First-principles data

DFT (r2SCAN) run on Rb5NaF6 (C2/m) finished: conduction-band density-of-states effective mass = 0.50 m_0, effective density of states in the conduction band at 300 K = 8.8e+18 cm⁻³, energy separation to the next conduction band = 2.18 eV, hole effective mass = 6.6 m_0, mh* (DOS) = 25 m_0, NV (300 K) = 3.1e+21 cm⁻³
r2SCAN+U run on BaDy2NiO5 (Immm) finished: conduction-band density-of-states effective mass = 0.77 m_0, effective density of states in the conduction band at 300 K = 1.7e+19 cm⁻³, energy separation to the next conduction band of the same spin = 0.73 eV, hole effective mass = 1.6 m_0, mh* (DOS) = 2.5 m_0, NV (300 K) = 1e+20 cm⁻³
r2SCAN+rVV10 run on monoclinic TlHfS₂Cl (P2₁/m) finished: conduction-band density-of-states effective mass = 2.7 m_0, effective density of states in the conduction band at 300 K = 1.1e+20 cm⁻³, energy separation to the next conduction band = 0.35 eV, hole effective mass = 0.97 m_0, mh* (DOS) = 2.0 m_0, NV (300 K) = 7e+19 cm⁻³
DFT (r2SCAN) run on orthorhombic lithium technetium oxide (Li₃TcO₄) (Pmmn) finished: conduction-band density-of-states effective mass = 9.6 m_0, effective density of states in the conduction band at 300 K = 7.4e+20 cm⁻³, energy separation to the next conduction band of the same spin = 0.00 eV, hole effective mass = 14 m_0, mh* (DOS) = 15 m_0, NV (300 K) = 1.5e+21 cm⁻³
DFT (r2SCAN) run on trigonal potassium lithium ruthenium fluoride (KLiRuF₆) (P312) finished: conduction-band density-of-states effective mass = 30 m_0, effective density of states in the conduction band at 300 K = 4.2e+21 cm⁻³, energy separation to the next conduction band of the same spin = 0.00 eV, opposite-spin CB edge relative to the overall CB minimum = 1.80 eV, hole effective mass = 49 m_0, mh* (DOS) = 21 m_0
r2SCAN+rVV10 run on monoclinic rubidium plutonium bromide (RbPuBr₅) (C2/c) finished: conduction-band density-of-states effective mass = 9.1 m_0, effective density of states in the conduction band at 300 K = 6.8e+20 cm⁻³, energy separation to the next conduction band of the same spin = 0.00 eV, hole effective mass = 6.7 m_0, mh* (DOS) = 9.4 m_0, NV (300 K) = 7.2e+20 cm⁻³
r2SCAN+U run on rhombohedral vanadium molybdenum fluoride (VMoF₆) (R-3) finished: conduction-band density-of-states effective mass = 13 m_0, effective density of states in the conduction band at 300 K = 1.2e+21 cm⁻³, energy separation to the next conduction band of the same spin = 1.66 eV, opposite-spin CB edge relative to the overall CB minimum = 1.29 eV, hole effective mass = 6.8 m_0, mh* (DOS) = 13 m_0
r2SCAN+rVV10 run on monoclinic CsNpGeI₆ (C2) finished: conduction-band density-of-states effective mass = 12 m_0, effective density of states in the conduction band at 300 K = 1e+21 cm⁻³, energy separation to the next conduction band of the same spin = 0.02 eV, opposite-spin CB edge relative to the overall CB minimum = 0.52 eV, mh* (DOS) = 11 m_0, NV (300 K) = 9.7e+20 cm⁻³
r2SCAN+rVV10 run on orthorhombic BaGa₂Se₂S₂ (Cccm) finished: conduction-band density-of-states effective mass = 0.42 m_0, effective density of states in the conduction band at 300 K = 6.9e+18 cm⁻³, energy separation to the next conduction band = 0.85 eV, hole effective mass = 0.83 m_0, mh* (DOS) = 1.6 m_0, NV (300 K) = 4.9e+19 cm⁻³
r2SCAN+U run on orthorhombic K₂Fe(SO₄)F₃ (Pbcn) finished: conduction-band density-of-states effective mass = 31 m_0, effective density of states in the conduction band at 300 K = 4.3e+21 cm⁻³, energy separation to the next conduction band of the same spin = 0.00 eV, hole effective mass = 16 m_0, mh* (DOS) = 18 m_0, NV (300 K) = 1.9e+21 cm⁻³
r2SCAN+U run on monoclinic vanadium fluoride (V₂F₇) (C2/c) finished: conduction-band density-of-states effective mass = 26 m_0, effective density of states in the conduction band at 300 K = 3.4e+21 cm⁻³, energy separation to the next conduction band of the same spin = 0.02 eV, hole effective mass = 27 m_0, mh* (DOS) = 28 m_0, NV (300 K) = 3.6e+21 cm⁻³
r2SCAN+U run on 15R-BaMnO₃ finished: conduction-band density-of-states effective mass = 8.3 m_0, effective density of states in the conduction band at 300 K = 6e+20 cm⁻³, energy separation to the next conduction band of the same spin = 0.00 eV, hole effective mass = 4.7 m_0, mh* (DOS) = 3.4 m_0, NV (300 K) = 1.6e+20 cm⁻³